## Ga for Si in plane 3 (site 1, with 3 Ge and 1 Si as neighbours) at a contact of amorphous Ti0.50(Si,Ge)0.50 on Si0.5Ge0.5, sample 4
a tunnelling model on r2SCAN (VASP, relaxed) results
log10(contact resistivity in ohm-cm²): -9.24